First-principles data

We ran r2SCAN+rVV10//rev-vdW-DF2 on the formation of MoO(NH2)Cl2* and Cl* from MoO(NH2)Cl3* on the Mo/N-terminated β-Mo2N(001) slab (remark: this method puts whole depositions too far uphill) and found that its reaction energy with each species adsorbed separately is -0.85 eV. When I abstraction from adsorbed SiIOC(CH3)(CHC(CH3)(O)), giving SiOC(CH3)(CHC(CH3)(O))* + I*, on Ni/Si-terminated NiSi(111) is calculated with r2SCAN+rVV10//rev-vdW-DF2 (remark: not checked against measurements; the surface itself rearranges), the reaction energy with each species adsorbed separately is -0.43 eV. When the Al(CH3)F2* fragmentation step giving AlF2* + CH3* on an Mo(110) slab is calculated with RPBE//rev-vdW-DF2 (remark: this method puts whole depositions too far uphill), the reaction energy with each species adsorbed separately is -0.11 eV. When Ta(CH3)Cl* → TaCl* + CH3* on the N-terminated ε-TaN(10-11) surface is calculated with optB88-vdW//rev-vdW-DF2 (remark: this method puts whole depositions too far uphill), the reaction energy with each species adsorbed separately is 0.02 eV.